Calculated properties

Formula  Space group  System  experiment  Method  Remark  Magnetic moment [μ_B/atom]
orthorhombic YCo  Cmcm  keeping the YGe lattice  YCo (amorphous): saturation moment per atom = 0.3 μB (film, 4.2 K)  DFT (r2SCAN)  -  0.37
trigonal Ca3FeNb2O9  P-3m1  -  -  DFT (PBEsol)  doubtful  0.27
Mn3Pt  Pm-3m  +3% biaxial strain in the (110) plane  -  DFT (r2SCAN)  -  2.89
TiCo5  Cmmm  -  -  DFT (PBEsol)  -  0.88
hexagonal Ni2Co3Pd  P-6m2  -1% isotropic strain within the (11-20) plane  -  r²SCAN+rVV10  -  1.25
trigonal Fe9AlZn2  P-3m1  -  -  PBEsol+SOC  -  1.80
tetragonal FeBe3  P4/mmm  -0.8% [110] uniaxial strain  -  WC  not the ground state  0.00
YFeO3  R-3c  on the lattice of LaFeO3  -  r²SCAN+SOC  -  1.00
rhombohedral Ba2OsBiO6  R-3  -  -  DFT (r2SCAN)  not the ground state  0.30
monoclinic Ni5Ge  C2/m  -  -  DFT (PBEsol)  -  0.10
TiCu  Pmmm  on the lattice of TiIr  -  hybrid DFT (HSE06)  -  0.62
tetragonal gadolinium orthovanadate (GdVO4)  P4/nbm  -2% [110] uniaxial strain  -  MGGAC  -  1.17